Calculated properties

Within r2SCAN+rVV10, Ca on Al's site in GaAlSb2 [P-4m2] (an ordered alloy) is found to have a calcium Bader net charge at a total defect charge of 0 of 1.34 e and a calcium Bader net charge at a total defect charge of -1 of 1.33 e.
Within r2SCAN + T-matrix and Boltzmann transport, Ga on Zn's site in zinc-blende ZnSe [F-43m] (charge +1, no free-carrier scattering, 1e20 defects/cm³) (remark: this method missed its lab check on dopants that give free carriers; the defect's scattering is probably a little low) is found to have a lattice thermal conductivity suppression (1 − κ_L/κ_L,0) at room temperature of 6.3 % and an increase in thermal resistivity at room temperature of 3.7 m K/kW.
The reaction H* + H* → H2(g) (recombinative desorption) at two bonded surface atoms (Ga-H and As-H) on otherwise clean GaAs(110), strained by +1.5% in its plane (1.39 nm² cell) was studied in rev-vdW-DF2//r2SCAN+rVV10 (remark: not checked against measurements), where its reaction energy with products at infinite separation equals 0.02 eV, its ΔE_rxn (adsorbed products, before desorption) equals -0.03 eV and its energy of desorption of the gaseous product equals 0.05 eV.
Within HSE06, a Si vacancy near the interface of a Hf0.5Zr0.5O2/SiO2 stack on Si(001) (site coordinated to 4 Si in the Si layer, 7.2 Å below its upper (001) interface with SiO2 (interface 1)) (remark: one site in one model; one charge is only metastable; a nearby site is lower; a lower state of another sort isn't counted; this method missed its lab check) is found to have a (+2/+1) charge transition level above the Si VBM of -0.11 eV, an E_C − E_t (+2/+1, Si) of 1.24 eV, a defect level (+2/+1) above E_V of a-SiO2 of 3.87 eV, a trap level (+2/+1) below E_C of a-SiO2 of 3.61 eV, a defect level (+2/+1) above E_V of a-Hf0.5Zr0.5O2 of 3.00 eV and a trap level (+2/+1) below E_C of a-Hf0.5Zr0.5O2 of 2.30 eV.
Within r2SCAN, an In atom (bonded to 6 O; 3.62 Å from the defect) at interstitial H (charge -1; as H on metal; nearest metals Zn at 1.9 Å, In at 1.9 Å, Zn at 2.1 Å, Zn at 2.2 Å and In at 3.4 Å) in amorphous In-Ga-Zn-O (In:Ga:Zn = 2:1:3) (remark: not checked against measurements; a learned potential made the glass; usually not the lowest form at this charge; includes a lasting rearrangement of the glass; without the cell's charged background, about 0.2 eV higher per unit of positive charge; with the core hole its sign may differ) is found to have an initial-state In 1s binding energy relative to the average for indium in the defect-free film of 0.16 eV and an initial-state chemical shift of the In 1s XPS binding energy from the same atom's defect-free value of -0.05 eV.
He occupying an interstitial site at a ⟨100⟩ dislocation of edge character in Mo [No. 229] (Burgers vector b = ⟨100⟩, ξ = ⟨011⟩, glide on (011), linear defect density of 1 per 8.9 Å) was studied in PBEsol, where its distance between He and its closest neighboring atom at the core equals 1.82 Å, its Löwdin Q(He), core site equals 0.16 e, its distance r from the core center, most stable site equals 0.9 Å and its percentage excess in Voronoi volume at its preferred site in the pristine core equals 13.5 %.
An O atom (bonded to 2 Ga and 1 Zn; 3.44 Å from the defect) at interstitial H (charge -1; as H on metal; nearest metals Ga at 1.5 Å, Zn at 2.2 Å, Ga at 2.7 Å, Ga at 3.2 Å and Zn at 3.7 Å) in amorphous GaZnO_x (Ga/Zn = 2/1) was studied in r2SCAN (remark: such values missed their lab check; a learned potential made the glass; usually not the lowest form at this charge), where its ¹⁷O NMR quadrupolar coupling parameter C_Q equals 5.38 MHz and its asymmetry parameter η of the electric field gradient tensor equals 0.39.
Within rev-vdW-DF2, I atom transfer from adsorbed SiBrI to the Si-terminated Mo5Si3(110) surface, leaving SiBr* (remark: this method missed its lab check) is found to have an E_a from the adsorbed reactant of 0.29 eV.